HSE06 on r²SCAN geometries run on a-GaZnO (Ga:Zn = 5:1), Ga atom (bonded to 4 O and 1 H; to 4 O without the defect; 1.82 Å from the defect) at an O vacancy holding two H (charge 0; as two H on metals; the missing O was bonded to 3 Ga; nearest metals Ga at 1.7 Å, Ga at 1.9 Å, Ga at 2.1 Å, Zn at 2.9 Å and Ga at 3.0 Å) (remark: such values missed their lab check; a learned potential made the glass) finished: quadrupole coupling C_Q of ⁷¹Ga = 15.3 MHz
r²SCAN with semicore states run on amorphous In-Ga oxide (In:Ga = 1:2), Ga atom (bonded to 5 O at 1.86 to 2.02 Å), defect-free, quenched sample 3 (remark: such values missed their lab check; a learned potential made the glass) finished: quadrupole coupling C_Q of ⁷¹Ga = 28.5 MHz
LAK on r²SCAN geometries run on am-Ga₂O₃, Ga atom (bonded to 4 O at 1.82 to 1.99 Å), pristine, quenched model 5 (remark: such values missed their lab check; a learned potential made the glass) finished: quadrupole coupling C_Q of ⁷¹Ga = 22.2 MHz
r2SCAN run on a-InGaO (In:Ga = 2:1), Ga atom (bonded to 6 O; 2.40 Å from the defect) at interstitial H (charge +1; as a hydroxyl; nearest metals Ga at 2.4 Å, Ga at 2.4 Å, Ga at 2.4 Å, In at 2.8 Å and In at 2.9 Å) (remark: such values missed their lab check; a learned potential made the glass) finished: quadrupole coupling C_Q of ⁷¹Ga = 11.6 MHz, field-gradient asymmetry η = 0.42